DFT results

BaMn2Ge2 in #139 was studied in PBEsol+DMFT, where its largest long-lived d-shell local moment in the paramagnetic state equals 2.477 μB and its largest instantaneous d-shell magnetic moment equals 2.959 μB.
Within DFT-HSE06, the BaPdO3(10-10) surface in #186 (slab thickness = 19.6 Å) is found to have an E_surf of 0.48 J m-2.
Within DFT-r2SCAN, double perovskite Ba2FeWO6 in #225 (remark: doubtful: the run may have ended in a false, metastable or unconverged electronic or spin state) is found to have a D(E) averaged from about 0.4 eV below to about 0.4 eV above E_F of 0.252 states/eV per atom and a DOS spin polarization near E_F of -99.76 %.
Within HSE03+SOC, the NbPt2(100) surface in #71 (slab thickness = 7.0 Å) is found to have a D(E) averaged from about 0.2 eV below to about 0.2 eV above E_F of 0.693 states/eV per atom.
the SrIr2CuGa4(11-20) surface in #166 (slab thickness = 10.6 Å) was studied in vdW-DF-cx (remark: doubtful: it includes the strain energy of another functional's geometry), where its E_surf equals 1.30 J m-2.
TlAsSe3 in #4 was studied in DFT-HSE06, where its electron effective mass equals 0.26 mₑ.
The (010) surface of Cd2HgSeTe2 in Cmc21 (3.9 Å film) was studied in PBEsol+D3, where its EA equals 3.75 eV.
Within BLYP, the LaAu2GaSi(100) surface in #129 (slab thickness = 6.5 Å) (remark: doubtful: it includes the strain energy of another functional's geometry) is found to have an E_surf of 0.78 J m-2.
Se substituting for N in pyrite-type GeN2 in Pa-3 (1 in 16) was studied in DFT-r2SCAN, where its a equals 4.842 Å, its d_avg (doped site to nearest atom) equals 1.775 Å and its atomic volume change ΔΩ/Ω_0 equals 10.88 %.
Within DFT-r2SCAN, Sn at the As position (SnAs) in Pd2AsTe in #14 (1 out of 8) is found to have an a of 8.275 Å, a unit-cell parameter b of 6.602 Å, a cell length c of 5.878 Å, an average of the 7 shortest interatomic distances from the doping site of 2.775 Å and an atomic volume change ΔΩ/Ω_0 of 1.022 %.
Within r2SCAN+SOC, Hf at the Au position (HfAu) in purple plague (AuAl2) (1 out of 16) (remark: doubtful) is found to have a D(E) averaged from about 0.4 eV below to about 0.4 eV above E_F of 0.288 states/eV per atom.
A neutral Al-on-Co antisite (AlCo) (next to 7 Al and 1 Ti) in TiCo6Al5 in #65 (36-atom simulation cell) was studied in r2SCAN+rVV10 (remark: doubtful: the cells may be in different spin or electronic states, so their differences needn't come from the stated change), where its D(E) averaged from about 0.4 eV below to about 0.4 eV above E_F equals 0.390 states/eV per atom.
Within DFT-r2SCAN, the Mg6In2Ga(10-10) surface in #189 (slab thickness = 13.9 Å) is found to have an E_surf of 0.68 J m-2.
Within r2SCAN+D3(BJ)-ATM, Ge at the C position (GeC) (next to 2 Si and 2 Ti) in Ti2Si3C5 in #119 (1 out of 25) is found to have a calculated largest energy gap near the Fermi level of 0.635 eV and a calculated ε(lowest unoccupied) − ε(highest occupied) of 0.635 eV.
Within DFT-HSE06, the EuCuOSe(100) surface in #129 (slab thickness = 7.8 Å) (remark: doubtful: it includes the strain energy of another functional's geometry) is found to have an E_surf of 0.83 J m-2.
the ZrV2Ru3(110) surface in #123 (slab thickness = 8.4 Å) was studied in DFT (LDA), where its work function equals 4.17 eV.